{"formula": "WSnS4", "sg": "Imma", "case": "+1% uniaxial strain along [010]", "xc": "r²SCAN", "maximum first-shell Sn–neighbour separation r_max [Å]": 2.646, "average transverse strain [%]": -0.204}